We ran r²SCAN on Na2CdBr4 (Cmmm) (-1.5% uniaxial strain along [001]) and found that its calculated band gap is 3.76 eV. When Mn2Fe3Al3 (Pmmm) is calculated with PBEsol (remark: doubtful: it relaxed to a cell whose proportions differ from the given one's by over 8%), the calculated band gap is 0.00 eV. We ran BEEF-vdW on B2AsBi (R3m) (remark: doubtful: the gap is so narrow that the bands may be crossed or inverted) and found that its calculated band gap is 0.05 eV. We ran PBE0 on Zn₂In₂As₂SeS (Pm) and found that its calculated band gap is 1.54 eV. When C5H7N11O6 (P-1) (at 2 GPa) is calculated with HSE06+D3(BJ), the calculated band gap is 3.04 eV. When CrPd8 (I4/mmm) (spins alternating (001) planes) is calculated with HSE06, the calculated band gap is 0.00 eV. When NaGaCl₃Br (Cm) is calculated with PBE0, the calculated band gap is 6.09 eV. When Ni₂PtAl₃ (P3m1) (-0.5% isotropic strain within the (101̄0) plane) is calculated with PBEsol+DMFT, the calculated band gap is 0.00 eV. When C₁₄H₁₄Cl₂N₂OZn (P1̄) is calculated with mTASK, the calculated band gap is 2.68 eV. We ran PBEsol0 on Ga₃Al₃Sb₂PAs₃ (Cm) (uniaxial strain ∥ [100]: -3%) and found that its calculated band gap is 1.81 eV. We ran PBEsol on Sr₂Cu₂ZrSe₅ (C2/m) (+3% strain along the [010] axis, no transverse cell relaxation) and found that its calculated band gap is 0.00 eV. When PbMgS₂ (P3m1) (keeping the PbCdS₂ lattice) is calculated with HSE06@PBE, the calculated band gap is 1.94 eV. We ran mTASK on C2H6Cd (P21/c) and found that its calculated band gap is 5.75 eV. We ran HSEsol on HfSe (P63/mmc) and found that its calculated band gap is 0.00 eV. When InAlO₃ (Pm3̄m) is calculated with HSE06, the calculated band gap is 0.00 eV. When Rb₂LiBiF₆ (Fm3̄m) is calculated with DD-RSH-CAM, the calculated band gap is 9.22 eV. When VWFe₄ (F4̄3m) is calculated with SCAN, the calculated band gap is 0.00 eV. When CuZn₂AlTe₄ (Fmm2) is calculated with HSE06, the calculated band gap is 2.12 eV. When Hg3Cd3SSe5 (P3m1) is calculated with MGGAC, the calculated band gap is 0.78 eV. We ran HSE06+D3(BJ) on Ta₂SnS₄Se₂ (P3m1) and found that its calculated band gap is 0.00 eV. We ran r²SCAN on Hg₃Zn₃SSe₅ (P3m1) (+3.6% isotropic strain within the (0001) plane) (remark: doubtful: the gap is so narrow that the bands may be crossed or inverted) and found that its calculated band gap is 0.13 eV. When Pb₆Se₅ (C2/m) is calculated with MN15-L, the calculated band gap is 0.00 eV. When HfZr2TaSe8 (P2/m) (+2.4% uniaxial strain along [100], other dimensions held) is calculated with r2SCAN+D3(BJ), the calculated band gap is 0.00 eV. When In₃Ga₄BSb₈ (P3m1) (uniaxial strain ∥ [112̄0]: -2.4%) is calculated with PBEsol, the calculated band gap is 0.00 eV.